First-principles data

With r2SCAN, we obtain for Na3Y(CO3)3 (Ama2) an electron effective mass along [010] of 0.84 m_e, an electron effective mass along the c axis of 0.91 m_e and an electron effective mass along a of 1.3 m_e.